DFT results

WBr2 adspecies on the Si termination of tetragonal WSi2(112) | rev-vdW-DF2 | shortest bond from adsorbate W to surface Si: 2.48 Å | shortest bond from adsorbate W to surface W: 3.20 Å | shortest bond from adsorbate Br to surface Si: 2.40 Å | longest W-Br bond length within the adsorbate: 2.76 Å
clean NiSi(010) with adsorbed WCl6, face indexed in Pnma with b the shortest axis, associative (non-dissociative) adsorption at 0.89 nm⁻² | rev-vdW-DF2 (remark: may include a relaxation of the slab itself; the thin slab distorts; the surface is metastable, as it has a lower form; at best metastable, as a reacted form is lower in r2SCAN+rVV10) | shortest bond from adsorbate W to surface Si: 2.48 Å